Computed values

Task: estimate the r2SCAN meta-GGA result for Hf3Rh4Ag [R-3m].
Answer: abs. cross section per particle volume (small sphere in water, 400–700 nm) 13 μm²/μm³ and abs. cross section per particle volume (small sphere in water, 700–1350 nm) 6.8 μm²/μm³

Task: estimate the r2SCAN+U result for V₂SiO₄ [Fd3̄m].
Answer: principal EFG component V_zz at the O site 6.78 ×10²¹ V/m², EFG asymmetry parameter η at the O site 0.05, O quadrupolar coupling constant C_Q (absolute value) 4.20 MHz and position of the highest-frequency peak in the oxygen NQR spectrum 1.26 MHz

Q: What does HSE06 hybrid DFT give for LiReF₆ [R3̄]?
A: The computed minimum vertical gap between the valence and conduction bands is 2.00 eV.

Q: What does r2SCAN meta-GGA give for RhPd₃Sb₂ [Ibam]?
A: The spectral reflectance R(λ) at 450 nm is 47 %, the spectral reflectance R(λ) at 550 nm is 56 %, the spectral reflectance R(λ) at 633 nm is 59 % and the spectral reflectance R(λ) at 650 nm is 60 %.

Task: estimate the r2SCAN+rVV10 result for C₁₀H₈MnN₁₄ [P1̄].
Answer: principal EFG component V_zz at the Mn site -1.69 ×10²¹ V/m², EFG asymmetry parameter η at the Mn site 0.87, Mn quadrupolar coupling constant C_Q (absolute value) 13.5 MHz and position of the highest-frequency peak in the manganese NQR spectrum 3.64 MHz

Task: estimate the r2SCAN meta-GGA result for Ni₂PdCu₉ [P4/mmm].
Answer: principal EFG component V_zz at the Pd site -0.28 ×10²¹ V/m², EFG asymmetry parameter η at the Pd site 0.00, Pd quadrupolar coupling constant C_Q (absolute value) 4.40 MHz and position of the highest-frequency peak in the palladium NQR spectrum 1.32 MHz

Q: What does r2SCAN meta-GGA give for KBeP [C2/m]?
A: The volume is 23 Å3/atom.

Q: What does HSE06 hybrid DFT give for Ba₄FeTi₂O₁₀ [Cmce]?
A: The magnitude of the largest Fe magnetic moment within atomic spheres is 1.83 Bohr magnetons.